First-principles data

| crystal | symmetry | case | method | remark | result |
|---|---|---|---|---|---|
| Ca2Fe2O7 | Imma, orthorhombic | - | r2SCAN+U | - | √⟨u_a²⟩ of O at 298 K 0.078 Å; rms vibrational amplitude of O in the b direction at 298 K 0.085 Å; root-mean-square displacement of oxygen along the c axis at 298 K 0.081 Å |
| CaSn5Se6 | C2/m, monoclinic | - | HSE06 with spin–orbit coupling | - | Seebeck coefficient α at 300 K without doping 19 μV K⁻¹; Seebeck coefficient α at 600 K without doping 15 μV K⁻¹; Seebeck coefficient α at 900 K without doping 10 μV K⁻¹ |
| Ga(IO3)3 | P63, hexagonal | electrons | HSE06 with spin–orbit coupling | - | absolute Seebeck coefficient S(T = 600 K) at doping level N = 1e+18 cm⁻³ -676 μV K⁻¹; absolute Seebeck coefficient S(T = 600 K) at doping level N = 1e+19 cm⁻³ -478 μV K⁻¹; absolute Seebeck coefficient S(T = 600 K) at doping level N = 1e+20 cm⁻³ -282 μV K⁻¹; absolute Seebeck coefficient S(T = 600 K) at doping level N = 1e+21 cm⁻³ -96 μV K⁻¹ |
| LaPN2 | C2/c, monoclinic | T/K = 600 | DFT (r2SCAN) | - | ω at 50% κph accumulation (100 nm grains) 65 cm-1; ω at 90% κph accumulation (100 nm grains) 229 cm-1 |
| KCrO3Cl | P21/c, monoclinic | electrons | HSE06 with spin–orbit coupling | The electrons are so heavy that they may hop rather than move in bands, which the calculation assumes | maximum power factor divided by relaxation time at 300 K 4.3 ×10¹⁰ W/(m K² s); maximum power factor divided by relaxation time at 600 K 4.9 ×10¹⁰ W/(m K² s); maximum power factor divided by relaxation time at 900 K 4.5 ×10¹⁰ W/(m K² s) |
| BaS3 | P-421m, tetragonal | - | r2SCAN with spin–orbit coupling | - | ratio of electrical conductivity to relaxation time at 900 K without doping 0.00018 ×10¹⁸ per Ω m s |
| RbNdTe2 | R-3m | - | r2SCAN+rVV10 | - | vibrational Helmholtz energy A_vib at 50 K 15 meV atom⁻¹; vibrational Helmholtz energy A_vib at 100 K 6 meV atom⁻¹; vibrational Helmholtz energy A_vib at 200 K -26 meV atom⁻¹; vibrational Helmholtz energy A_vib at 298 K -70 meV atom⁻¹; vibrational Helmholtz energy A_vib at 600 K -251 meV atom⁻¹; vibrational Helmholtz energy A_vib at 1000 K -550 meV atom⁻¹ |
| Y3VO7 | C2221 | - | DFT (r2SCAN) | - | average electronic contribution to the dielectric constant 5.22 |